Ba₂ZnAl (Imm2)
functional: HSE06
computed band gap: 0.00 eV

MgAg2ZrSe4 (I-4)
functional: HSE06
computed band gap: 2.59 eV